Computed values

We ran r²SCAN+rVV10 on monoclinic (P21/c) ZrO2 with Yb on 6.25% of the cation sites and compensating vacancies on 1.56% of the O sites (stress-free, one quasi-random Zr30Yb2O63 cell) and found that its average transverse effective charge Z*$_{T}$ of Yb is 3.85 e, its average transverse effective charge Z*$_{T}$ of Zr is 5.27 e and its average transverse effective charge Z*$_{T}$ of O is -2.63 e.
When polar orthorhombic (Pca21) ZrO2 with Yb on 18.8% of the cation sites and compensating vacancies on 4.69% of the O sites (stress-free, one quasi-random Zr26Yb6O61 cell) is calculated with r²SCAN+rVV10 (remark: the polar phase is strongly distorted), the average transverse effective charge Z*$_{T}$ of Yb is 3.89 e, the average transverse effective charge Z*$_{T}$ of Zr is 5.29 e and the average transverse effective charge Z*$_{T}$ of O is -2.64 e.